DFT results

Calculations on a free-standing (010) film of 6 cation layers cut from polar orthorhombic (Pca21) HfO2 (polar axis c, with 2 × (O added as a peroxide) on each face per 26 Å² cell) with r²SCAN+rVV10 (remark: not checked against measurements) yield an average metal–oxygen bond distance for O bonded to 4 cations on the side with the lower vacuum level of 2.17 Å, a mean net Bader charge of O with 4 nearest-neighbor cations at the face with the lower E_vac of -1.29 e, a mean bond length of peroxide O bound to 2 cations (at the face with the lower vacuum level) of 2.32 Å and a mean Bader charge of peroxide O bound to 2 cations (at the face with the lower vacuum level) of -0.69 e.
Calculations on an unsupported (100) nanosheet comprising 6 cationic layers of antipolar Pbca-ZrO2 (indexed on a 10.1 × 5.3 × 5.1 Å cell, with 4 H2O taken up on each face per 27 Å² cell) with r²SCAN+rVV10 (remark: not checked against measurements) yield a mean cation–O bond length for 4-coordinate O at the surface of 2.18 Å, an average q_Bader of surface O bound to 4 cations of -1.35 e, a ⟨dM–OH⟩ for 1-coordinate surface OH of 2.03 Å, a mean net Bader charge of OH attached to 1 cation at the surface of -0.66 e, an average metal–OH bond length of surface μ_2-OH of 2.15 Å and an average Bader charge on surface OH groups coordinated to 2 metal atoms of -0.68 e.
With r²SCAN+rVV10, we obtain for a freestanding Hf0.5Zr0.5O2 membrane with (001) faces and 3 cation layers, derived from the polar oIII polymorph (Pca2_1) (polar axis c, Hf and Zr in alternate planes, with 1 × (F⁻ added on the positive face and O replaced by F on the negative face) per 26 Å² cell) (remark: not checked against measurements) a mean M–(μ_4-O) bond distance on the face with positive bound charge of 2.20 Å and an average net atomic charge (Bader) of oxygen with 4 cation neighbors at the polarization's positive face of -1.35 e.
With r²SCAN+rVV10, we obtain for an unsupported (110) nanosheet of 7 cation layers taken from cubic rock-salt ZnO (Fm-3m) (bare) (remark: not checked against measurements; it may have no barrier to the lower form; only metastable) a mean cation–O bond length for 4-coordinate O at the surface of 2.08 Å and an average q_Bader of surface O bound to 4 cations of -1.23 e.
Calculations on a free-standing β-Ga2O3 (001) slab (C2/m phase) with 6 cation layers (indexed on a 12.2 × 3.0 × 5.8 Å cell, 2×1 cell, with 1 NH3 taken up on each face per 37 Å² cell) with r²SCAN+rVV10 (remark: not checked against measurements) yield a mean cation–O bond length for 4-coordinate O at the surface of 2.01 Å, an average q_Bader of surface O bound to 4 cations of -1.31 e, an average metal–OH bond length of surface μ_2-OH of 1.97 Å and an average Bader charge on surface OH groups coordinated to 2 metal atoms of -0.67 e.
With r²SCAN+rVV10, we obtain for an unsupported (110) nanosheet of 16 cation layers taken from cubic rock-salt MgO (Fm-3m) (bare) (remark: not checked against measurements) a mean cation–O bond length for 4-coordinate O at the surface of 2.06 Å and an average q_Bader of surface O bound to 4 cations of -1.64 e.
Calculations on an unsupported ultrathin film of alpha-phase Al2O3 (corundum, R-3c) consisting of 6 cation layers parallel to (11-20) (indexed on a 4.8 × 4.8 × 13.0 Å cell, with 2 NH3 taken up on each face per 36 Å² cell) with r²SCAN+rVV10 (remark: not checked against measurements) yield a mean cation–O bond length for 4-coordinate O at the surface of 1.95 Å and an average q_Bader of surface O bound to 4 cations of -1.68 e.